| Crystal | System | Functional | Remark | D(0 K) [eV] |
|---|---|---|---|---|
| the gas-phase dissociation BBr2I⁺ → BBrI⁺ + Br | - | ωB97M-V//ωB97X-D3(BJ) | not checked against measurements | 1.42 |
| unimolecular decomposition of the free SeHF cation to H + SeF⁺ | - | ωB97M-V//ωB97X-D3(BJ) | not checked against measurements | 3.01 |
| the gas-phase dissociation CaI2⁺ (rearranged) → CaI + I⁺ | - | ωB97M-V//ωB97X-D3(BJ) | not checked against measurements | 5.46 |
| gas-phase dissociation iPrCpH⁺ → C7H9⁺ (SMILES C[CH]C1=CC=CC1) + CH3 | parent molecule: 1-isopropylcyclopentadiene | ωB97M-V//ωB97X-D3(BJ) | not checked against measurements | 1.66 |